DFT results

formula	space group	functional	volume [Å³/atom]
CaB2O2F4	Fdd2	DFT (PBE)	11.2